Calculated properties

trigonal La9Co2Sn3 in #164 | Meep, on r2SCAN | wire-grid polarisation extinction ratio for 193 nm light 6.3 dB | optical transmission through the wire-grid polarizer (WGP) at 193 nm 27 %
monoclinic ZnSeO3·H2O in #14 | AMSET without the carriers' screening of phonons (r2SCAN's bands fitted to HSE06's, with spin-orbit coupling) | AMSET-calculated hole mobility μh at 600 K 1 cm²/(V s) | AMSET power factor S²σ at optimal hole doping at 600 K 2.0 μW/(cm K²) | S (AMSET, p = 10¹⁹ cm⁻³, T = 600 K) 562 uV/K | ZT_max (p-type, T = 600 K, κph assumed) 0.11 | AMSET-calculated p-type mobility at 600 K along the axis with the second-highest mobility 1 cm²/(V s) | inverse hole lifetime due to polar phonons in the impurity-free crystal at 600 K 767.7 per ps
monoclinic BiInS4 in #10 | r2SCAN+rVV10 | enthalpy of formation -0.25 eV per atom
orthorhombic BaCaGe in #62 | r2SCAN with the gap of HSE06, with independent particles | highest principal refractive index n_max (λ → ∞) 3.76 | single-oscillator energy E0 1.7 eV